Simulation summary

| Formula | Symmetry | Case | Theory | Remark | Result |
|---|---|---|---|---|---|
| fluorinated (110) surface of rutile SnO₂ bearing 9.3 F atoms per nm² | - | reaction Sn(OiPr)2* + 2 F* → Sn vacancy + SnF2(OiPr)2(g) at a top Sn atom (originally bonded to 5 O and 1 F), 1.29 nm² cell | HSE06-D3(BJ)//r²SCAN+rVV10 | not checked against measurements; a state may be metastable; sensitive to the slab's thickness | desorption energy of the etch product 3.64 eV |
| quartz-type germanium dioxide | - | substitutional Y on the Ge site neighboring substitutional F on the O site (Y_Ge–F_O), charge -1, spin 1/2, about C1 symmetry, nucleus: O with 2 Ge at 1.74 to 1.77 Å, 1.77 Å from the atom with the most spin | HSE06 | this charge is never the stable one | principal ¹⁷O hyperfine value (smallest in size) -21.6 MHz; principal ¹⁷O hyperfine value (middle in size) -22.5 MHz; principal ¹⁷O hyperfine value (largest in size) -55.1 MHz; core-polarization part of the isotropic ¹⁷O hyperfine coupling 8.45 MHz |
| amorphous ternary oxide containing gallium and zinc in a mole ratio of 5 to 1 | - | Ga atom (bonded to 4 O; to 5 O without the defect; 3.45 Å from the defect) at interstitial H (charge +1; as a hydroxyl; nearest metals Ga at 2.3 Å, Zn at 2.4 Å, Zn at 2.8 Å, Ga at 3.0 Å and Ga at 3.3 Å) | LAK on r²SCAN geometries | such values missed their lab check; a learned potential made the glass | quadrupole coupling C_Q of ⁷¹Ga 31.0 MHz |
| o-phase Hf₀.₅Zr₀.₅O₂(100) on an amorphous SiO₂ layer | - | Zr atom (bonded to 2 H at 1.89 to 1.91 Å and 6 O at 2.06 to 2.42 Å; bonded to the added H; 1.5 Å into the orthorhombic Hf0.5Zr0.5O2 from the interface) at an O vacancy with added 2 H (charge 0; 0.9 Å into the orthorhombic Hf0.5Zr0.5O2 from the interface) in a stack | r²SCAN ΔSCF on HSE06 geometries | atoms' shifts narrowly missed their lab check; one small model of the interface; the alloy is an ordered stand-in | core-level Zr 3d binding-energy shift (relative to the same atom without the defect) -0.17 eV |
| antipolar o-ZrO₂ (Pbca) with 6.25% Ga cation substitution compensated by 1.56% vacancies on the O sublattice | - | clamped to the polar phase's (111) plane at 0% biaxial strain, in its own lowest orientation, one quasi-random Zr30Ga2O63 cell | LDA | not checked against measurements | shortest edge of the pseudocubic cell 4.975 Å; middle edge of the pseudocubic cell 5.034 Å; longest edge of the pseudocubic cell 5.190 Å |
| all-amorphous ZrO₂-on-Al₂O₃ stack | - | O atom (bonded to 1 H at 1.01 Å, 1 Al at 1.82 Å and 1 Zr at 2.41 Å; bonded to the added H; 1.0 Å into the amorphous Al2O3 from the interface) at interstitial H (charge +1; 1.8 Å into the amorphous Al2O3 from the interface) in a stack | HSE06 | one small model of the interface | intrinsic-atomic-orbital (IAO) charge of O (ground state) -0.80 e |
| monoclinic HfO₂(001) film with Ti₃AlC(001) top and bottom electrodes | - | Ti atom (bonded to 1 O at 2.03 Å, 1 H at 2.06 Å, 1 C at 2.13 Å and 3 Al at 2.71 to 3.05 Å; bonded to the added H; in the electrode's outer plane) at interstitial H (1.8 Å into the monoclinic HfO2(001) from the electrode's outer plane) in a stack | r²SCAN ΔSCF | atoms' shifts narrowly missed their lab check; one small model of the interface; the stack's own moments are left out | core-level Ti 2p binding-energy shift (relative to the same atom without the defect) 0.03 eV |
| bare amorphous InGaZnO4 | - | one impact of a neutral 25 eV Ar atom, incident along the normal, on a line that passes 1.57 Å from Ga 1.9 Å below the top and 1.76 Å from O 2.2 Å below the top, slab at 0 K, depths below the host's highest atom, negative above it | r²SCAN molecular dynamics | one trajectory, not a mean; a learned potential made the glass | gain in potential energy (at 1.2 fs) -0.02 eV; gain in potential energy (at 7.1 fs) -0.01 eV; gain in potential energy (at 13 fs) 0.12 eV; gain in potential energy (at 19 fs) 0.71 eV; gain in potential energy (at 25.1 fs) 3.04 eV; gain in potential energy (at 30.3 fs) 5.12 eV |
| the reaction P(CH3)2* → PCH3* + CH3* on Al/Cu-terminated θ-CuAl2(101) | - | - | optB88-vdW//rev-vdW-DF2 | not checked against measurements | reaction energy (each species adsorbed separately) 0.05 eV |
| HfO₂(1̄11) (monoclinic, fluorinated, F coverage 18.3 nm⁻²) | - | F atom (bonded to Mo, and to Hf of the surface) of intact adsorbed MoF6, coverage 0.76 per nm² | PBEsol ΔSCF on r²SCAN+rVV10 geometries | its lab check passed, but had no case like this; the surface is metastable, as it has a lower form; a bond of the surface opens | core-level F 1s binding energy (from the vacuum level of the adsorbate-free surface, calibrated to one measured line) 693.02 eV |
| h-boron nitride | - | H interstitial neighboring substitutional C on the N site (Hᵢ–C_N), at the measured lattice, charge -1, spin 1/2, about C3v symmetry, nucleus: N with 3 B at 1.44 to 1.45 Å, 5.16 Å from the atom with the most spin, mean of 3 alike | HSE06 | this charge is never the stable one | isotropic ¹⁴N hyperfine coupling a 1.07 MHz; axial ¹⁴N hyperfine coupling b (A∥ = a + 2b) 0.13 MHz; quadrupole coupling eQVzz/h of ¹⁴N -0.12 MHz; field-gradient asymmetry η 0.11; net spin on the atom (in its Voronoi cell) 0.004 electrons; net p spin on the atom (in its PAW sphere) 0.001 electrons |
| amorphous ternary oxide containing indium and gallium in a mole ratio of 3 to 1 | - | Ga atom (neighbours O at 1.89, 1.91, 1.94 and 2.05 Å; H at 1.65 Å; nearest metal In at 3.15 Å; 1.65 Å from the defect) at an O vacancy holding two H (charge 0; as two H on metals; the missing O was bonded to 3 In and 1 Ga; nearest metals Ga at 2.1 Å, In at 2.2 Å, In at 2.2 Å, In at 2.3 Å and In at 3.6 Å) | LAK on r²SCAN geometries | such values missed their lab check; a learned potential made the glass | quadrupole coupling C_Q of ⁷¹Ga -18.2 MHz; field-gradient asymmetry η 0.77 |
| wurtzite zinc oxide | P6₃mc | substitutional N on the O site neighboring substitutional Ag on the Zn site (N_O–Ag_Zn), charge 0, spin 1, about C1 symmetry, nucleus: N with 3 Zn at 1.97 to 2.08 Å and 1 Ag at 2.02 Å, part of the defect and with the most spin | r²SCAN on HSE06 geometries | the ground state is unsure; in a test radical the isotropic part was over 25% off the all-electron value | isotropic ¹⁴N hyperfine coupling a 29.1 MHz; axial ¹⁴N hyperfine coupling b (A∥ = a + 2b) -11.2 MHz |
| amorphous ternary oxide containing gallium and zinc in a mole ratio of 1 to 2 | - | Ga atom (neighbours O at 1.82, 1.85 and 1.89 Å; H at 1.60 Å; nearest metal Zn at 3.01 Å; 1.6 Å from the defect) at an O vacancy holding one H (charge 0; as H on metal; the missing O was bonded to 3 Ga; nearest metals Ga at 1.7 Å, Ga at 1.9 Å, Ga at 2.3 Å, Zn at 3.4 Å and Zn at 3.7 Å) | r2SCAN | not checked against measurements; a learned potential made the glass; it may ionize in a larger cell; this method's Ga and In couplings were 30 to 70% too small in two measured radicals; the isotropic part lacks core polarization; this form is never the stable one in HSE06 | isotropic ⁶⁹Ga hyperfine coupling 64.7 MHz; principal ⁶⁹Ga hyperfine value (smallest in size) 51.6 MHz; principal ⁶⁹Ga hyperfine value (middle in size) 54.8 MHz; principal ⁶⁹Ga hyperfine value (largest in size) 87.7 MHz |
| H-decorated N_Si near the interface of SiO₂ on Si(001), interface model 3 | - | 7.3 Å into the Si from interface 1 | HISS | one site in one model; the passivant doesn't stay bonded at the defect; not checked against measurements | passivation reaction energy (negative if exothermic) exchanging atoms with H2 molecules (Fermi level at mid-gap of Si) -0.74 eV |
| complex of GaClF₂ with SiF(CH₃)₃ formed when GaF₃ and SiCl(CH₃)₃ exchange ligands in the gas phase | - | singlet | ωB97X-D3(BJ) | - | entropy at 298 K and 1 bar relative to the separated reactants -144.2 J/(mol K); total Hirshfeld charge on the first reactant's atoms -0.15 e |